With DFT-PBEsol, we obtain for Fe$_3$Ta$_2$Hf (P4/mmm, #123) (using the NbTa$_2$Fe$_3$ cell parameters) a bulk modulus B$_0$ of 239 GPa.